At the r2SCAN level, hexagonal titanium diboride shows a phonon-limited resistivity at 300 K of 7 μΩ cm. As measured, it has a resistivity of 9 μΩ cm (C32 hexagonal).